DFT results

the Cs2Cu3Au3S4(111) surface (Cm, monoclinic) was studied in r²SCAN+rVV10 (remark: may be polar), where its surface energy per unit area equals 0.4 J/m2.

Within r2SCAN, the (101) surface of LiScSiO4 (Pnma) is found to have a surface energy per unit area of 1.2 J/m2.

the Mg2Cu3Si-type Mn2Co3Ge(10-10) surface was studied in r2SCAN, where its surface energy per unit area equals 2.0 J/m2.

Within r2SCAN, the CuP15(011) surface (P2_1/m, monoclinic) is found to have a surface energy per unit area of 0.1 J/m2.

the Ba3Ca4H12BrCl(10-10) surface (P-6, hexagonal) was studied in r2SCAN, where its surface energy per unit area equals 0.4 J/m2.

the YSc2Ge6SbTe12(111) surface (C2/m, monoclinic) was studied in r²SCAN+rVV10, where its surface energy per unit area equals 0.5 J/m2.

the CaRh2Si2(001) surface (I4/mmm, tetragonal) was studied in r2SCAN, where its surface energy per unit area equals 1.3 J/m2.

Within r2SCAN, the LiSc5Hf2(AsO4)8(100) surface (I-42m, tetragonal) is found to have a surface energy per unit area of 1.0 J/m2.

the Co2NbAl(21-30) surface (P6_3/mmc, hexagonal) was studied in r2SCAN, where its surface energy per unit area equals 2.7 J/m2.

Within r2SCAN, the K2MgGe(110) surface (Cmcm, orthorhombic) is found to have a surface energy per unit area of 0.3 J/m2.

the Pt14CuGe(100) surface (P2, monoclinic) was studied in r2SCAN, where its surface energy per unit area equals 1.6 J/m2.

the PbIn2O5(100) surface (Cmcm, orthorhombic) was studied in r2SCAN, where its surface energy per unit area equals 0.8 J/m2.